[LDA+U] orthorhombic Zn3V2O8 (Cmce, #64), Ti-for-Zn substitution (Ti_{Zn}) (site 2 of 2), 1 in 6: total magnetization of the cell = 2 μB, largest single-site spin moment (m_max) = 0.870 μB
[SCAN] YInSe3 (R3c), neutral Y vacancy, 30-atom cell: total magnetization of the cell = 1 μB, largest single-site spin moment (m_max) = 0.217 μB
[LDA] PH4Br (P4/nmm), neutral H vacancy, 48-atom cell: total magnetization of the cell = 1 μB, largest single-site spin moment (m_max) = 0.561 μB
[HSE06+D3(BJ)] trigonal ordered Hf0.8Ti0.2S2 (P-3m1, #164), Sb-for-Ti substitution (Sb_{Ti}), 1 in 4 (remark: doubtful): total magnetization of the cell = 0.500 μB, largest single-site spin moment (m_max) = 0.079 μB